Within DFT (LDA), a 2D sheet of Bi3Sb3Se4Te5 (remark: doubtful) is found to have an electron affinity of 4.68 eV.
A neutral Al-on-Pt antisite in B20 PtAl (P213) (32-atom cell, Al-rich) was studied in SCAN (remark: doubtful: it includes the strain energy of another functional's geometry), where its formation energy equals -0.58 eV.
Al2InGaO6 (R3, No. 146) was studied in DFT (PBEsol) (remark: doubtful), where its hole mass (harmonic mean over directions) equals 1.619 m_e.
Within DFT (LDA), the (11-20) surface of HgZnSeTe (R3m) (6.4 Å film) is found to have a computed smallest direct gap of 1.122 eV.
Within DFT (PBE), Ta3Nb3HgSn (R3, No. 146) is found to have a volume of 18.7 Å³/atom.
NaLi3H4 (Pm-3m, No. 221) was studied in DFT (PBE) (remark: doubtful), where its hole mass (harmonic mean over directions) equals 0.693 m_e.
Within DFT (PBE), La2CoRuO6(010) surface (P21/c, No. 14) (8.6 Å thick film) is found to have a mean distance to the nearest neighbour of 2.059 Å, a distance between the film's outermost nuclei of 7.708 Å and a shortest distance between two atoms of 1.926 Å.
The (100) surface of costibite CoSbS (Pmn21) (9.0 Å film) was studied in DFT (r2SCAN), where its work function equals 4.90 eV.